First-principles data

1. gaseous ZrCl3(hmds), name: (bis(trimethylsilyl)amido)trichlorozirconium: ωB97X-D3(BJ) largest Cl–Zr–N bond angle 114 deg